With PBEsol ΔSCF on r2SCAN+rVV10 geometries, we obtain for a C atom (in C4H10AlO; bonded to 3 H and C; 3.7 Å above the adsorbate-free surface's top heavy atom) of reacted AlMe2(OiPr) (split into C4H10AlO (on Mo) and CH3 (on Mo)) on clean Mo(110) surface (areal coverage of 0.89 per square nanometer) (remark: not checked against measurements; other products may be lower) a core-level C 1s binding-energy shift (relative to C bonded to 3 H and C in gaseous AlMe2(OiPr), after adding the adsorbate-free surface's work function) of -0.44 eV.